DFT results

KNa₃Cu₂As₂ (Pm) by HSE06 -> average distance between Na and its 15 nearest neighbours 3.430 Å, average distance between K and its 15 nearest neighbours 3.446 Å